Computed values

| Crystal | Symmetry | Case | observed | Method | Remark | Result |
|---|---|---|---|---|---|---|
| Nb3MoMnBeSi2 | C2/m | - | - | r2SCAN | - | mean energy for a set of vacant lattice sites 2.64 eV |
| AlGaNd2O6 | P21/c | - | - | HSE06 | 4f moments left out | net magnetization 0.00 μB per atom |
| Ba4LaSbSe4 | I4/m | neutral selenium vacancy, Se-rich growth conditions | - | r²SCAN+rVV10 | - | E_form 4.77 eV |
| SnGeSi8 | I-4 | - | - | r²SCAN+rVV10 | - | average volume per atom 21.5 Å^3/atom |
| As4Ti5 | P63/mcm | - | - | r2SCAN | - | shear modulus G 71 GPa; Young's modulus E 182 GPa |
| CuGdKO6W | P21/m | - | - | HSE06 | - | calculated smallest direct gap 3.74 eV; density ρ 6.70 g/cm3; decomposition energy (negative if stable) 59 meV per atom |
| Ca4O4Ta | P4/nmm | - | - | r2SCAN | - | average volume per atom 14.5 Å^3/atom |
| tetragonal P2Zn | - | - | formation enthalpy = -101.7 kJ/mol (tetragonal, 298 K) | r2SCAN | - | formation enthalpy -0.33 eV atom⁻¹ |
| BaLaAlHfO6 | R3 | interstitial Ag | - | the study of a defect (r²SCAN, against HSE06's band edges) | - | defect formation energy at mid-gap under the most favorable growth conditions 5.87 eV; E_f(Ag_i) at EF = E_VBM + Eg/2 with μ_Ag at its elemental value 5.87 eV |
| GaInPtYb (001) surface | Pnma | - | - | RPBE | on (001), next to Ga, In and Yb | RPBE dissociative adsorption energy of H2 (adjacent fragments) -0.01 eV |
| AgHgO4V | Fdd2 | - | - | r2SCAN | - | density ρ 6.91 g/cm3; decomposition energy (negative if stable) 6 meV per atom; cohesion energy 4.21 eV atom⁻¹ |
| In2O5Te (013) surface | Pnma | - | - | r2SCAN | - | surface energy per unit area 0.43 J/m^2 |